Calculated properties

TiN (Fm-3m), decohesion at a (100) layer of carbon atoms substituting for nitrogen, C at 2.79 atoms per nm² = 1 per 4 primitive cells of the plane, no net charge, fracture between atomic planes spaced 2.12 Å, Ti+N-terminated on both sides / r2SCAN (remark: not checked against measurements) / segregation energy per C atom from the bulk to the relaxed fracture surface (negative for an embrittler) 0.17 eV / relative change in relaxed W_sep vs. the pure crystal 2.6 % / relaxed work of separation W_sep (both surfaces combined) 3.03 J m⁻²